DFT results

r2SCAN+rVV10 gives K₂AgAsI₆ [R3] a K 3p electron count per atom (filled states) of 6.0, a barycentre of the filled part of the K 3p band referenced to the valence band edge Ev of -13.02 eV, an Ag 4d electron count per atom (filled states) of 9.9, a barycentre of the filled part of the Ag 4d band referenced to the valence band edge Ev of -2.76 eV, an As 4s electron count per atom (filled states) of 2.0 and a barycentre of the filled part of the As 4s band referenced to the valence band edge Ev of -9.97 eV.
r2SCAN+rVV10 gives Na₂MgSn₂Se₆ [C2/m] a m*_DOS (electrons) of 1.2 mₑ, an effective density of states at the conduction band edge at 300 K of 3.4e+19 per cm³, an energy offset of the second conduction band from the first of 0.60 eV, a hole eff. mass of 0.63 mₑ, a mdh* of 3.7 mₑ and an effective density of states at the valence band edge at 300 K of 1.8e+20 per cm³.
r2SCAN+U gives CrHfTaO₆ [P4₂nm] a Curie–Weiss temperature of -9.6 K.
DFT-r2SCAN gives V₅Ru₄Rh [P4/mmm] an imaginary part of the interband dielectric function at 3 eV of 33 and an imaginary part of the interband dielectric function at 5 eV of 12.
DFT-r2SCAN predicts that ZnSiP [C2/m] has a volume-specific absorption cross-section σ_abs/V of a small sphere in H₂O (400–700 nm) of 2.8 μm²/μm³ and a volume-specific absorption cross-section σ_abs/V of a small sphere in H₂O (700–1350 nm) of 0.42 μm²/μm³.
r2SCAN+U gives SrCo(AsO₄)(OH) [P2₁2₁2₁] a conduction-band effective mass of 0.48 mₑ.
DFT-r2SCAN predicts that Sr₆Os₂ON₆ [R3̄] has an Os 5d electron count per atom (filled states) of 5.9, a normalized first moment of the occupied Os 5d projected density of states about EF of -4.36 eV, an O 2p electron count per atom (filled states) of 5.4, a normalized first moment of the occupied O 2p projected density of states about EF of -3.65 eV, a N 2p electron count per atom (filled states) of 4.3 and a normalized first moment of the occupied N 2p projected density of states about EF of -3.83 eV.
DFT-r2SCAN gives Zr₅Al₂Sb [I4/mcm] a volume-specific absorption cross-section σ_abs/V of a small sphere in H₂O (400–700 nm) of 16 μm²/μm³ and a volume-specific absorption cross-section σ_abs/V of a small sphere in H₂O (700–1350 nm) of 6.9 μm²/μm³.